DFT results

crystal	symmetry	system	functional	remark	result
gold tin antimonide (AuSnSb2)	I-42d, no. 122	In substitutional on Sn, substituted fraction x = 1/8	DFT-LDA	doubtful: it includes the strain energy of another functional's geometry	substitution energy 0.11 eV
In5GaP4Sb2	Cm, no. 8	neutral Sb interstitial, 36-atom supercell, referenced to the pure elements	PET-OMAD-S (machine-learned potential)	-	defect formation enthalpy ΔHf 2.07 eV
indium gallium selenide (InGaSe3)	C2/m, no. 12	neutral Se-site vacancy (4-fold site), 30-atom host supercell	r2SCAN+D3(BJ)	-	mean outward relaxation of the nearest neighbours around the defect 0.001 Å; largest atomic shift in the host crystal 1.128 Å
LuRh2 Laves phase	-	-	r2SCAN+rVV10	-	DOS within ~0.4 eV of EF 0.666 states/eV per atom
PdSe2	Pa-3	Nb substituting for Pd, 1 in 8	DFT (r2SCAN)	-	a-axis lattice constant 6.238 Å; mean dopant–neighbour distance over the 6 closest atoms 2.578 Å; relative change in volume per atom 0.050 %
strontium copper hafnium selenide (Sr2Cu2HfSe5)	C2/m, no. 12	(010) face, slab thickness = 8.0 Å	DFT (PBEsol)	-	valence band maximum below the vacuum level 4.57 eV
PuSbTe	P4/nmm, no. 129	-	hybrid DFT (HSE06)	-	calculated bandgap energy 0.00 eV
indium gallium antimonide (InGa5Sb6)	P2, no. 3	P substitutional on Sb (next to 3 Ga and 1 In), substituted fraction x = 1/12	hybrid DFT (HSE06)	doubtful: it includes the strain energy of another functional's geometry	substitution energy -0.08 eV